{"formula": "monoclinic MgB₂F₈", "sg": "C2/m, #12", "case": "2D sheet, 1 layer", "xc": "HSE06+D3", "VBM depth below vacuum [eV]": 12.47}
{"formula": "orthorhombic ZrRhPdAu", "sg": "Pmmm, #47", "case": "neutral vacant gold site, 32-atom cell, from the pure elements", "xc": "r2SCAN+SOC", "remark": "doubtful: it includes the strain energy of another functional's geometry", "E_form [eV]": 1.83}